## cubic boron nitride, C_B-C_B pair, charge -1, spin 1/2, about C1 symmetry, nucleus: B with 4 N at 1.49 to 1.59 Å, 2.81 Å from the atom with the most spin
HSE06 hybrid DFT results
remark: this charge is never the stable one; in a test radical the isotropic part was over 25% off the all-electron value
isotropic ¹¹B hyperfine coupling constant: -9.02 MHz
dipolar hyperfine coupling T of ¹¹B (A∥ = a_iso + 2T): 1.45 MHz